amorphous Al2O3 with 7.2 OH/nm², band of the O-H stretch of OH bonded to Al (one mode per cell) at the reacting site before the step O-H* + SiMe3(NMe2) → O-SiMe3* + HNMe2, slab model with a cell area of 1.1 nm² by PBEsol (remark: one small patch, and a learned potential made the glass) → average length of the stretching bonds 0.966 angstrom
α-cristobalite SiO2(101) surface with 2.4 trimethylsiloxy and 2.4 OH groups per nm², band of the O-H stretch of weakly hydrogen-bonded OH bonded to Si (one mode per cell), slab model with a cell area of 1.6 nm² by r2SCAN+rVV10 (remark: one of several forms of this termination) → average length of the stretching bonds 0.963 angstrom, Cartesian spring constant between the bonded atoms along the internuclear axis 49.3 eV/Å², H···C hydrogen-bond length 2.49 angstrom
Si(100)-(2×1)-H phase with all dimers doubly occupied as H–Si–Si–H, band of the antisymmetric Ru-C stretch of CH bonded to two C and Ru (mixed with the skeletal bend at CH bonded to two C and Ru; one mode per cell) at the reacting site after the step Si-H* + RuCp2 → Si-Ru(C5H5)* + CpH, slab model with a cell area of 1.2 nm² by PBEsol (remark: the product may have lower forms) → average length of the stretching bonds 2.176 angstrom
β-Si3N4(0001) with 6.0 NH2/nm² and 6.0 NH/nm², band of the symmetric C-H stretch of CH2 bonded to two C (mixed with the symmetric C-H stretch of CH3 bonded to C; one mode per cell) at the reacting site after the step N-H* + Si(nPr)Cl3 → N-Si(nPr)Cl2* + HCl, slab model with a cell area of 1.5 nm² by r2SCAN+rVV10 (remark: the product may have lower forms) → average length of the stretching bonds 1.097 angstrom, Cartesian spring constant between the bonded atoms along the internuclear axis 28.7 eV/Å², assigned motion's contribution to the vibrational band 54 %